Task: estimate the a learned potential result for intermetallic Mg2IrCu3 (R-3m) (pair: Cu Ir).
Answer: minimum MLIP antisite pair formation energy (cells relaxed with the MLIP, not with DFT) 0.41 eV and ΔE of the lowest-energy other atomic arrangement vs. the reference crystal by machine-learning force field (minimal cells, or any cell if clearly more stable than the reference, MLFF-relaxed and not DFT-relaxed) 20 meV/atom

Q: What does DFT-r2SCAN give for the (310) surface of δ-gadolinium disilicate (Pnma)?
A: The surface energy is 1.2 J/m^2.

Q: What does DFT-r2SCAN give for the zirconium aluminum carbide Zr3AlC (Cmcm)?
A: The phonon contribution to the resistivity at T = 300 K along the best-conducting axis is 21.15 uOhm cm.

Q: What does DFT-HSE06 give for phosphorus nitride imide (P212121)?
A: The heat of formation is -0.4 eV/atom.

Task: estimate the DFT-r2SCAN result for intermetallic Sc3Co2ZnIn3 (P-6).
Answer: heat of formation -0.4 eV/atom

Q: What does HSE06+D3 give for CdSe (P3221)?
A: The heat of formation is -0.6 eV/atom.
Experimentally, CdSe (α, P63mc) has a formation enthalpy of -146.2 kJ/mol (298.15 K, vapour pressure).

Task: estimate the r2SCAN+D4 result for AlSiSe3 (P-31m).
Answer: volume per atom 23 Å^3/atom

Q: What does r2SCAN+U with the gap of HSE06, with independent particles give for the hafnium vanadium oxide HfV2O6 (Pbcn)?
A: The imaginary refractive index k of the film at 193 nm is 1.13 and the film refractive index at 193 nm is 2.42.

Q: What does DFT-r2SCAN give for the (11-1) surface of Rb2GeS3 (C2/m)?
A: The VBM depth below vacuum is 4.7 eV.

Q: What does r2SCAN+rVV10 give for the (100) surface of mercury zinc selenide HgZn2Se3 (Imm2)?
A: The VBM depth below vacuum is 5.8 eV.

Q: What does the bands' velocities (r2SCAN, with PBEsol's spin-orbit correction) give for intermetallic Y5Ni2Bi (I4/mcm)?
A: The r2SCAN plasma frequency is 1.76 eV.

Task: estimate the Meep, on r2SCAN+rVV10 result for La3OSb2 (Pnma).
Answer: wire-grid polarizer extinction ratio at 193 nm 20.9 dB and optical transmission through the wire-grid polarizer (WGP) at 193 nm 29 %

Q: What does r2SCAN+rVV10 give for MgAuInSe3 (P1)?
A: The theoretical smallest direct band-gap energy Eg,dir is 1.76 eV.

Task: estimate the DFT-r2SCAN result for dinickel boride (Pnma).
Answer: net spin moment 0.0 μB per atom

Task: estimate the DFT-HSE06 result for Ga2GeSe (I-42d).
Answer: HSE06 minimum same-k energy spacing from the lowest conduction band to the next near the conduction band minimum (up to 5 eV) 0.83 eV

Q: What does r2SCAN+rVV10 give for calcite-type aluminium orthoborate (R-3c)?
A: The heat of formation is -3.0 eV/atom.

Q: What does DFT-r2SCAN give for ordered Mg0.5Hg0.5Se (I-42d) (temperature: 300, grain: 20)?
A: The lattice thermal conductivity along the most conductive direction at 300 K (BTE, r2SCAN) is 0.78 W/mK, the average LTC at 300 K excluding isotope scattering, from r2SCAN Boltzmann transport calculations is 0.72 W/mK, the four-phonon scattering rate of heat-carrying phonons normalized to their total rate at 300 K (Boltzmann equation, r2SCAN functional) is 36.8 %, the r2SCAN BTE mean free path Λ50 at 50% thermal conductivity accumulation at 300 K is 16.0 nm, the κ_lat along the a axis at 300 K from the phonon Boltzmann equation in r2SCAN is 0.67 W/mK and the κL along b at 300 K (r2SCAN, phonon BTE) is 0.67 W/mK.

Task: estimate the r2SCAN+rVV10 result for ordered GaSe0.5S0.5 (P-3m1).
Answer: shear modulus μ 21 GPa and Young's modulus 53 GPa

Q: What does r2SCAN+U give for the lithium nickel niobium oxide LiNiNbO4 (P4322)?
A: The MFP above which phonons contribute half of κL at 300 K from the Boltzmann transport equation with r²SCAN+U is 39.2 nm and the 4-phonon to total scattering rate ratio τ_4ph⁻¹/τ_tot⁻¹ for heat-carrying modes (phonon BTE, r2SCAN+U, 300 K) is 5.0 %.

Task: estimate the DD-r2SCANH result for CaSc2O4 (Fd-3m).
Answer: theoretical bandgap energy 6.8 eV

Q: What does Boltzmann equation in PET-OMAD, on a structure that the potential relaxed and DFT didn't give for copper(II) orthovanadate (P-1) (temperature: 300)?
A: The fractional contribution of the wave-like channel to κph at T = 300 K from the BTE using a machine-learning potential (MLP) is 16.85 %, the fractional four-phonon scattering rate Γ4/Γ_tot of heat-carrying phonons at 300 K from the Boltzmann transport equation (BTE) using an ML interatomic potential is 14.2 %, the phonon mean-free-path at a normalised accumulated thermal conductivity of 0.5 at 300 K (Peierls–Boltzmann equation, ML interatomic potential) is 23.7 nm, the lattice thermal conductivity κa at 300 K (Boltzmann transport, ML potential) is 2.96 W/mK, the κL along b at 300 K (BTE, MLIP) is 2.32 W/mK and the κL,c(300 K) from MLIP + phonon BTE is 2.64 W/mK.

Task: estimate the r2SCAN+rVV10 result for Ba3Sr3Sb2N2 (P63/mmc).
Answer: heat of formation -1.1 eV/atom

Task: estimate the DFT-r2SCAN result for the (110) surface of scandium uranium oxide Sc2UO6 (P42/mnm).
Answer: VBM depth below vacuum 7.4 eV

Task: estimate the DFT-r2SCAN result for the magnesium cobalt fluoride MgCoF6 (R-3) (remark: without scattering by spins).
Answer: κ_lat along the a axis at 300 K from the phonon Boltzmann equation in r2SCAN 4.84 W/mK, κL along b at 300 K (r2SCAN, phonon BTE) 4.84 W/mK, c-axis κ_lat at 300 K from first-principles Boltzmann transport (r²SCAN) 6.66 W/mK, average LTC at 300 K excluding isotope scattering, from r2SCAN Boltzmann transport calculations 5.45 W/mK and lattice thermal conductivity along the most conductive direction at 300 K (BTE, r2SCAN) 6.66 W/mK